{"compound": "PdNiSb4", "space_group": "P21/c, No. 14", "method": "HSE06", "mean atomic volume [A^3/atom]": 21}
{"compound": "BiTe2", "space_group": "C2/m, No. 12", "system": "sheet, 3 ML", "method": "HSE06+D3(BJ)", "E_vac − E_CBM [eV]": 3.8}
{"compound": "CoAg3Cu2", "space_group": "P3m1", "system": "(11-20) surface, 5.4 Å film", "method": "BEEF-vdW", "work function Φ [eV]": 4.4}
{"compound": "Ni3Pt5Si8Ge8", "space_group": "I4/mmm, No. 139", "method": "HSE06", "average DOS within approximately ±0.4 eV of the Fermi level [states/eV per atom]": 0.283}
{"compound": "Nb5Mn", "space_group": "P4/mmm", "system": "(110) surface, 9.0 Å film", "method": "PBEsol", "average DOS within approximately ±0.2 eV of the Fermi level [states/eV per atom]": 1.117}
{"compound": "Mg2Sc6O", "space_group": "Fm-3m, No. 225", "system": "lithium substituting for magnesium (LiMg), 1/8 substitution", "method": "AM05+U", "average DOS within approximately ±0.4 eV of the Fermi level [states/eV per atom]": 1.205}
{"compound": "LaAuZn2 (001)", "space_group": "Cmcm, No. 63", "system": "13.5-Å-thick slab", "method": "BLYP", "work function Φ [eV]": 3.0}
{"compound": "TaW2MoS8", "space_group": "P1, No. 1", "method": "r2SCAN+D3(BJ)", "a-axis length [Å]": 3.210, "b lattice parameter [Å]": 5.566, "unit-cell edge length c [Å]": 12.67}
{"compound": "Sc6In2O", "space_group": "Fm-3m, No. 225", "method": "PBEsol", "average DOS within approximately ±0.2 eV of the Fermi level [states/eV per atom]": 1.025, "Hill shear modulus [GPa]": 46.56, "polycrystalline Young's modulus (Hill) [GPa]": 117.6, "second-order elastic constant C11 [GPa]": 127.1, "second-order elastic constant C12 [GPa]": 60.32, "second-order elastic constant C44 [GPa]": 58.18}
{"compound": "M'-yttrium tantalate", "space_group": "P2/c, No. 13", "system": "bismuth substituting for tantalum (BiTa), 1/4 substitution", "method": "HSE06", "substitutional energy [eV]": 8.4}
{"compound": "TiCo2Si", "system": "(110) film, about 8 Å thick, with Rh for the outermost Co", "method": "r²SCAN", "remark": "doubtful", "net magnetic moment μ [Bohr magnetons per atom]": 0.3}
{"compound": "V3W (110)", "space_group": "Fm-3m, No. 225", "system": "10.6-Å-thick slab", "method": "r²SCAN", "work function Φ [eV]": 4.9}
{"compound": "Sc2VC2", "space_group": "C2/c, No. 15", "method": "HSE06", "remark": "doubtful: it includes the strain energy of another functional's geometry", "ΔHf [eV per atom]": -0.7}
{"compound": "Y2Sb", "space_group": "P4/nmm", "system": "(100) surface, 4.4 Å film", "method": "HISS+SOC", "remark": "doubtful: it includes the strain energy of another functional's geometry", "specific surface energy [J/m2]": 1.0}
{"compound": "Ti6VFe2Pt3N3", "space_group": "C2/m, No. 12", "method": "PBEsol+DMFT", "theoretical bandgap [eV]": 0.0}
{"compound": "TaW2S6", "space_group": "Cm, No. 8", "system": "nitrogen substituting for sulfur (NS) (site 1 of 6), 1/30 substitution", "method": "HSE12", "remark": "doubtful: the average over energy may be far from the value at the Fermi level itself, and can even change the other way", "average DOS within approximately ±0.4 eV of the Fermi level [states/eV per atom]": 0.174}
{"compound": "TiIrSi", "space_group": "Pnma, No. 62", "method": "r²SCAN", "a-axis length [Å]": 6.259, "b lattice parameter [Å]": 3.850, "unit-cell edge length c [Å]": 7.199}
{"compound": "Fe2Ir (010)", "space_group": "Cmcm, No. 63", "system": "13.2-Å-thick slab", "method": "HSE06", "remark": "not the ground state", "net magnetic moment μ [Bohr magnetons per atom]": 2.3}
{"compound": "MnFeNi5Ga", "space_group": "Amm2", "method": "PBEsol", "ΔHf [eV per atom]": -0.1}
{"compound": "Ti3Ru", "space_group": "Fm-3m", "system": "W substituting for Ti (next to 4 Ru and 4 Ti), 1 in 24", "method": "r2SCAN+rVV10", "substitutional energy [eV]": 0.8}
{"compound": "Hf4FeZn", "space_group": "P4/mmm, No. 123", "method": "SevenNet-0 (machine-learned potential)", "second-order elastic constant C11 [GPa]": 141.6, "second-order elastic constant C12 [GPa]": 144.3, "second-order elastic constant C13 [GPa]": 107.3, "second-order elastic constant C33 [GPa]": 121.7, "second-order elastic constant C44 [GPa]": -24.11}
{"compound": "Y3GaSi3", "space_group": "Imm2, No. 44", "method": "PBEsol", "mean atomic volume [A^3/atom]": 20}
{"compound": "Ca2RuSi2 (010)", "space_group": "C2/m, No. 12", "system": "4.3-Å-thick slab", "method": "r2SCAN+rVV10", "remark": "doubtful: it includes the strain energy of another functional's geometry", "specific surface energy [J/m2]": 1.3}
{"compound": "Sc3Ru2PdIn3 (10-10)", "space_group": "P-62m, No. 189", "system": "19.8-Å-thick slab", "method": "r2SCAN+SOC", "remark": "doubtful: it includes the strain energy of another functional's geometry", "specific surface energy [J/m2]": 1.4}
{"compound": "NaBC (11-20)", "space_group": "P63/mmc, No. 194", "system": "8.4-Å-thick slab", "method": "LDA", "ionisation energy [eV]": 3.4}
{"compound": "In4Al2PAs5", "space_group": "P3m1, No. 156", "system": "neutral antisite aluminum on the arsenic sublattice (AlAs) (site 5 of 5), 36 atoms/cell", "method": "PBEsol", "theoretical HOMO-LUMO gap [eV]": 0.000}
{"compound": "AgZn2AlTe4", "space_group": "I-42m, No. 121", "system": "mercury substituting for silver (HgAg), 1/4 substitution", "method": "HSE06", "theoretical largest energy gap near the Fermi level [eV]": 1.602, "theoretical HOMO-LUMO gap [eV]": 0.000}
{"compound": "LaZrNi2Ge2", "space_group": "P-3m1, No. 164", "method": "PBEsol", "incompressibility [GPa]": 119}
{"compound": "rhombohedral antimony", "method": "r²SCAN", "a-axis length [Å]": 4.340, "unit-cell edge length c [Å]": 11.61, "experiment": "a = 4.307, c = 11.273 Å (A7, 299 K)"}
{"compound": "Ga2AlNP2", "space_group": "I-4m2", "method": "PBEsol", "lowest optical-branch frequency at the BZ center (negative for an imaginary mode) [1/cm]": 107.0}
{"compound": "rock-salt yttrium mononitride", "space_group": "Fm-3m, No. 225", "system": "selenium substituting for nitrogen (SeN), 1/27 substitution", "method": "vdW-DF3-opt1", "substitutional energy [eV]": 1.5}
{"compound": "Ba2Au", "space_group": "Fd-3m, No. 227", "method": "PBEsol", "ΔHf [eV per atom]": -0.5}